Calculated properties

At the PBEsol ΔSCF on r²SCAN+rVV10 geometries level, a surface Ru atom (bonded to 6 Al and 4 Ru, and to Zr of the adsorbate; 0.2 Å below the adsorbate-free surface's top heavy atom) beside intact adsorbed ZrCl4 on clean (110)-oriented RuAl surface (coverage 1.00 × 10¹⁴ cm⁻²) (remark: its lab check passed, but had no case like this) shows a Ru 3d5/2 binding energy shift relative to the substrate peak of 0.24 eV.
According to RPBE ΔSCF on r²SCAN+rVV10 geometries, a Ru atom (bonded to 7 C, and to 4 Mo of the surface) of intact adsorbed (2,4-dimethylpentadienyl)(ethylcyclopentadienyl)ruthenium on bare Mo(110) surface (coverage 0.89 × 10¹⁴ cm⁻²) (remark: not checked against measurements; partly dissociated, with a bond stretched by over 18%; less sure for a transition metal in a compound) has a core-level Ru 3d5/2 binding-energy shift (relative to Ru bonded to 10 C in gaseous Ru(EtCp)(dmpd), after adding the adsorbate-free surface's work function) of -1.28 eV.
At the PBEsol ΔSCF on r²SCAN+rVV10 geometries level, a Ru atom (bonded to 10 C) of intact adsorbed Ru(EtCp)2 on clean (-111)-oriented monoclinic HfO₂ surface (coverage 0.76 × 10¹⁴ cm⁻²) (remark: not checked against measurements; less sure for a transition metal in a compound) shows a core-level Ru 3d5/2 binding-energy shift (relative to Ru bonded to 10 C in gaseous Ru(EtCp)2) of 0.07 eV.